Simulation summary

Ca4GaSn (C2/c)
functional: r2SCAN
ratio of absorption cross-section to particle volume for a small sphere suspended in water at wavelengths of 400 to 700 nm: 27 μm²/μm³
ratio of absorption cross-section to particle volume for a small sphere suspended in water at wavelengths of 700 to 1350 nm: 6.5 μm²/μm³

Ag4Sr3Zn2 (C2/m)
functional: r2SCAN
ratio of absorption cross-section to particle volume for a small sphere suspended in water at wavelengths of 400 to 700 nm: 28 μm²/μm³
ratio of absorption cross-section to particle volume for a small sphere suspended in water at wavelengths of 700 to 1350 nm: 7.8 μm²/μm³

DyIr2Si2 (I4/mmm)
functional: r2SCAN
ratio of absorption cross-section to particle volume for a small sphere suspended in water at wavelengths of 400 to 700 nm: 18 μm²/μm³
ratio of absorption cross-section to particle volume for a small sphere suspended in water at wavelengths of 700 to 1350 nm: 5.3 μm²/μm³

Au2Bi4Pd (C2/m)
functional: r²SCAN+rVV10
ratio of absorption cross-section to particle volume for a small sphere suspended in water at wavelengths of 400 to 700 nm: 15 μm²/μm³
ratio of absorption cross-section to particle volume for a small sphere suspended in water at wavelengths of 700 to 1350 nm: 2.3 μm²/μm³